Calculated properties

Calculations on the reaction O-SiH(NMe2)2* + OH → O-Si(NMe2)2(OH)* + H (ligand's substitution by a radical; following O-H* + SiH(NMe2)3 → O-SiH(NMe2)2* + HNMe2; the grafted Si is bonded to one O of the surface) on SiO2(101) surface (α-cristobalite) bearing 4.9 OH/nm² as single silanols (1.63 nm² simulation cell) with HSE06-D3(BJ)//r2SCAN+rVV10 (remark: not checked against measurements; a higher saddle may lie on the way; depends on whether the radical takes a hydrogen bond) yield a transition state energy with respect to the isolated reactants of -1.54 eV, an Eb,rev referenced to the adsorbed products of 0.07 eV and an overall reaction barrier, maximum energy rise from any state to a subsequent state, including product desorption of 0.03 eV. With r2SCAN+rVV10, we obtain for the reaction [C5H14NSi]* + Hf(NEtMe)4 → NEtMe* + [C5H14NSi]Hf(NEtMe)3* (Hf(NEtMe)4 = tetrakis(ethylmethylamido)hafnium) at a full inhibitor layer of (dimethylamino)trimethylsilane (bound by SiMe3(NMe2) → SiC5H14N* + ½ H2; 2.0 per nm²) on bare tungsten(110) (1.48 nm² periodic slab model) (remark: not checked against measurements; from a constrained structure, not a true saddle) a TS energy relative to separated reactants of 1.71 eV and an ETS − EIS, with the adsorbed state as initial state (IS) of 2.49 eV. With optB88-vdW//r2SCAN+rVV10, we obtain for the reaction O-H* + AlMe2(OiPr) → O-AlMe2* + iPrOH (AlMe2(OiPr) = isopropoxodimethylaluminium) at a full inhibitor layer of acetylacetone (enol) (bound by Hacac + OH* → C5H7O2* + H2O; 3.6 per nm²), less one molecule per cell, on amorphous Al2O3 with 7.2 OH per nm² (1.11 nm² cell) (remark: not checked against measurements; from a constrained structure, not a true saddle; one patch of a glass that a learned potential made; the slab has a lower form) a TS energy relative to separated reactants of -0.98 eV, an ETS − EIS, with the adsorbed state as initial state (IS) of 0.46 eV and a TS energy on the inhibited surface relative to that on the uninhibited surface, each at its best site of 1.43 eV. With r2SCAN on r2SCAN+rVV10 geometries, we obtain for the reaction In-O + H2O → In-OH + H-O of one molecule with one In-O bond in amorphous InGaZnO4 (at one 2.09 Å bond picked as typical, with the attacked In bonded to 5 O, and the leaving O to 1 Ga, 1 Zn and 1 In at angles of 102° and 137° to the bond) (remark: barely checked against measurements; a learned potential made the glass; other bonds change too; probably about 0.2 eV too low, to judge by coupled cluster on molecules; the search is unsure in glasses with a metal; the attacked bond doesn't fully break) an ETS (vs. free gas + empty glass) of 1.40 eV.